Calculated properties

With HSE06 + spin-orbit coupling, we obtain for electron carriers in cubic VTl3Se4 (space group I-43m) a thermopower at 900 K for a doping level of 1e+18 cm⁻³ of -828 μV/K, a thermopower at 900 K for a doping level of 1e+19 cm⁻³ of -629 μV/K, a thermopower at 900 K for a doping level of 1e+20 cm⁻³ of -431 μV/K and a thermopower at 900 K for a doping level of 1e+21 cm⁻³ of -233 μV/K. Calculations on holes in AgCu2PS4 (space group I-42m) with HSE06 + spin-orbit coupling yield a thermopower at 900 K for a doping level of 1e+18 cm⁻³ of 818 μV/K, a thermopower at 900 K for a doping level of 1e+19 cm⁻³ of 620 μV/K, a thermopower at 900 K for a doping level of 1e+20 cm⁻³ of 421 μV/K and a thermopower at 900 K for a doping level of 1e+21 cm⁻³ of 224 μV/K. With HSE06, we obtain for electron carriers in n = 3 Ruddlesden-Popper Ti3Ca4O10 a thermopower at 900 K for a doping level of 1e+18 cm⁻³ of -697 μV/K, a thermopower at 900 K for a doping level of 1e+19 cm⁻³ of -499 μV/K, a thermopower at 900 K for a doping level of 1e+20 cm⁻³ of -303 μV/K and a thermopower at 900 K for a doping level of 1e+21 cm⁻³ of -133 μV/K. Calculations on hole transport in tetragonal ZrSiTe (space group P4/nmm) with r2SCAN + spin-orbit coupling (remark: The undoped crystal's own electrons and holes change the coefficient by 10 μV/K or more up to 10²¹ per cm³ at 300 K, up to 10²¹ at 600 K and up to 10²¹ at 900 K, and the second set's often at heavier doping and lower temperature too. Those values, of which some even have their sign reversed, hang on the overlap, and on giving electrons and holes the same relaxation time. r2SCAN can close a real gap. HSE06 gives these bands no gap) yield a thermopower at 900 K for a doping level of 1e+21 cm⁻³ of -2 μV/K. With r2SCAN + spin-orbit coupling, we obtain for hole transport in orthorhombic SnSr2S3F2 (space group Pnma) a thermopower at 900 K for a doping level of 1e+18 cm⁻³ of 797 μV/K, a thermopower at 900 K for a doping level of 1e+19 cm⁻³ of 598 μV/K, a thermopower at 900 K for a doping level of 1e+20 cm⁻³ of 401 μV/K and a thermopower at 900 K for a doping level of 1e+21 cm⁻³ of 212 μV/K. Calculations on electrons in CuP10 (space group P-1) with HSE06 + spin-orbit coupling yield a thermopower at 900 K for a doping level of 1e+21 cm⁻³ of -101 μV/K. With HSE06 + spin-orbit coupling, we obtain for hole transport in orthorhombic ScCuSrS3 (space group Cmcm) a thermopower at 900 K for a doping level of 1e+18 cm⁻³ of 688 μV/K, a thermopower at 900 K for a doping level of 1e+19 cm⁻³ of 491 μV/K, a thermopower at 900 K for a doping level of 1e+20 cm⁻³ of 299 μV/K and a thermopower at 900 K for a doping level of 1e+21 cm⁻³ of 134 μV/K. Calculations on electron carriers in orthorhombic Hf2N2S (space group Immm) with HSE06 + spin-orbit coupling yield a thermopower at 900 K for a doping level of 1e+18 cm⁻³ of -724 μV/K, a thermopower at 900 K for a doping level of 1e+19 cm⁻³ of -526 μV/K, a thermopower at 900 K for a doping level of 1e+20 cm⁻³ of -332 μV/K and a thermopower at 900 K for a doping level of 1e+21 cm⁻³ of -164 μV/K. Calculations on holes in PbTi4(PO4)6 (space group R-3) with HSE06 + spin-orbit coupling yield a thermopower at 900 K for a doping level of 1e+18 cm⁻³ of 791 μV/K, a thermopower at 900 K for a doping level of 1e+19 cm⁻³ of 593 μV/K, a thermopower at 900 K for a doping level of 1e+20 cm⁻³ of 395 μV/K and a thermopower at 900 K for a doping level of 1e+21 cm⁻³ of 204 μV/K. With r2SCAN + spin-orbit coupling, we obtain for holes in beta-InSe (space group P63/mmc) (remark: The undoped crystal's own electrons and holes change the coefficient by 10 μV/K or more up to 10¹⁸ per cm³ at 900 K, and the second set's often at heavier doping and lower temperature too. Those values hang on the gap, and on giving electrons and holes the same relaxation time. r2SCAN usually makes a gap too narrow. HSE06 gives these bands a gap of 1.18 eV) a thermopower at 900 K for a doping level of 1e+21 cm⁻³ of 59 μV/K. With r2SCAN + spin-orbit coupling, we obtain for electron carriers in orthorhombic WY2O6 (space group P212121) (remark: The electrons are so heavy that they may hop rather than move in bands, which the calculation assumes) a thermopower at 900 K for a doping level of 1e+18 cm⁻³ of -762 μV/K, a thermopower at 900 K for a doping level of 1e+19 cm⁻³ of -563 μV/K, a thermopower at 900 K for a doping level of 1e+20 cm⁻³ of -365 μV/K and a thermopower at 900 K for a doping level of 1e+21 cm⁻³ of -169 μV/K. With HSE06 + spin-orbit coupling, we obtain for hole transport in trigonal PdNa2C2 (space group P-3m1) a thermopower at 900 K for a doping level of 1e+18 cm⁻³ of 841 μV/K, a thermopower at 900 K for a doping level of 1e+19 cm⁻³ of 646 μV/K, a thermopower at 900 K for a doping level of 1e+20 cm⁻³ of 448 μV/K and a thermopower at 900 K for a doping level of 1e+21 cm⁻³ of 255 μV/K. With r2SCAN + spin-orbit coupling, we obtain for electron carriers in tetragonal ThPSe (space group P4/nmm) (remark: The undoped crystal's own electrons and holes change the coefficient by 10 μV/K or more up to 10²¹ per cm³ at 300 K, up to 10²¹ at 600 K and up to 10²¹ at 900 K, and the second set's often at heavier doping and lower temperature too. Those values, of which some even have their sign reversed, hang on the overlap, and on giving electrons and holes the same relaxation time. r2SCAN can close a real gap) a thermopower at 900 K for a doping level of 1e+18 cm⁻³ of 3 μV/K, a thermopower at 900 K for a doping level of 1e+19 cm⁻³ of 3 μV/K, a thermopower at 900 K for a doping level of 1e+20 cm⁻³ of 3 μV/K and a thermopower at 900 K for a doping level of 1e+21 cm⁻³ of 3 μV/K. Calculations on electron carriers in orthorhombic Lu3BC3 (space group Cmcm) with r2SCAN + spin-orbit coupling (remark: The undoped crystal's own electrons and holes change the coefficient by 10 μV/K or more up to 10²¹ per cm³ at 300 K, up to 10²¹ at 600 K and up to 10²¹ at 900 K, and the second set's often at heavier doping and lower temperature too. Those values hang on the overlap, and on giving electrons and holes the same relaxation time. r2SCAN can close a real gap) yield a thermopower at 900 K for a doping level of 1e+20 cm⁻³ of -7 μV/K and a thermopower at 900 K for a doping level of 1e+21 cm⁻³ of -14 μV/K. Calculations on hole transport in rhombohedral MgBi2Se4 (space group R-3m) with HSE06 + spin-orbit coupling yield a thermopower at 900 K for a doping level of 1e+21 cm⁻³ of 122 μV/K. Calculations on electrons in BiAsSe3 (space group P21/m) with r2SCAN + spin-orbit coupling (remark: The undoped crystal's own electrons and holes change the coefficient by 10 μV/K or more up to 10¹⁸ per cm³ at 300 K, up to 10¹⁹ at 600 K and up to 10²⁰ at 900 K, and the second set's often at heavier doping and lower temperature too. Those values, of which some even have their sign reversed, hang on the gap, and on giving electrons and holes the same relaxation time. r2SCAN usually makes a gap too narrow. HSE06 gives these bands a gap of 0.30 eV) yield a thermopower at 900 K for a doping level of 1e+18 cm⁻³ of 27 μV/K and a thermopower at 900 K for a doping level of 1e+19 cm⁻³ of -6 μV/K. Calculations on hole transport in orthorhombic Pd2Sb (space group Cmc21) with r2SCAN + spin-orbit coupling (remark: The undoped crystal's own electrons and holes change the coefficient by 10 μV/K or more up to 10²¹ per cm³ at 300 K, up to 10²¹ at 600 K and up to 10²¹ at 900 K, and the second set's often at heavier doping and lower temperature too. Those values, of which some even have their sign reversed, hang on the overlap, and on giving electrons and holes the same relaxation time. HSE06 gives these bands no gap) yield a thermopower at 900 K for a doping level of 1e+18 cm⁻³ of 8 μV/K, a thermopower at 900 K for a doping level of 1e+19 cm⁻³ of 8 μV/K and a thermopower at 900 K for a doping level of 1e+20 cm⁻³ of 8 μV/K. With HSE06 + spin-orbit coupling, we obtain for hole transport in trigonal SnAs4Te7 (space group P-3m1) a thermopower at 900 K for a doping level of 1e+18 cm⁻³ of 4 μV/K. Calculations on hole transport in cubic YbPo (space group Fm-3m) with HSE06 + spin-orbit coupling yield a thermopower at 900 K for a doping level of 1e+18 cm⁻³ of -51 μV/K, a thermopower at 900 K for a doping level of 1e+20 cm⁻³ of 154 μV/K and a thermopower at 900 K for a doping level of 1e+21 cm⁻³ of 52 μV/K. With HSE06 + spin-orbit coupling, we obtain for hole transport in hexagonal CuLaO2 (space group P63/mmc) a thermopower at 900 K for a doping level of 1e+18 cm⁻³ of 863 μV/K, a thermopower at 900 K for a doping level of 1e+19 cm⁻³ of 664 μV/K, a thermopower at 900 K for a doping level of 1e+20 cm⁻³ of 466 μV/K and a thermopower at 900 K for a doping level of 1e+21 cm⁻³ of 268 μV/K. Calculations on electrons in CuInZrSe2S (space group Cmcm) with r2SCAN + spin-orbit coupling (remark: The undoped crystal's own electrons and holes change the coefficient by 10 μV/K or more up to 10¹⁹ per cm³ at 600 K and up to 10¹⁹ at 900 K, and the second set's often at heavier doping and lower temperature too. Those values hang on the gap, and on giving electrons and holes the same relaxation time. r2SCAN usually makes a gap too narrow. HSE06 gives these bands a gap of 0.79 eV) yield a thermopower at 900 K for a doping level of 1e+18 cm⁻³ of -17 μV/K. Calculations on holes in CaSnO3 (space group R-3) with HSE06 + spin-orbit coupling yield a thermopower at 900 K for a doping level of 1e+18 cm⁻³ of 908 μV/K, a thermopower at 900 K for a doping level of 1e+19 cm⁻³ of 710 μV/K, a thermopower at 900 K for a doping level of 1e+20 cm⁻³ of 511 μV/K and a thermopower at 900 K for a doping level of 1e+21 cm⁻³ of 312 μV/K. With r2SCAN + spin-orbit coupling, we obtain for hole transport in hexagonal Pt3Zr (remark: The undoped crystal's own electrons and holes change the coefficient by 10 μV/K or more up to 10²⁰ per cm³ at 300 K, up to 10²¹ at 600 K and up to 10²¹ at 900 K, and the second set's often at heavier doping and lower temperature too. Those values, of which some even have their sign reversed, hang on the overlap, and on giving electrons and holes the same relaxation time) a thermopower at 900 K for a doping level of 1e+18 cm⁻³ of 2 μV/K and a thermopower at 900 K for a doping level of 1e+19 cm⁻³ of 2 μV/K. With HSE06 + spin-orbit coupling, we obtain for hole transport in trigonal Cu2YLaO4 (space group P-3m1) a thermopower at 900 K for a doping level of 1e+18 cm⁻³ of 852 μV/K, a thermopower at 900 K for a doping level of 1e+19 cm⁻³ of 654 μV/K, a thermopower at 900 K for a doping level of 1e+20 cm⁻³ of 455 μV/K and a thermopower at 900 K for a doping level of 1e+21 cm⁻³ of 256 μV/K.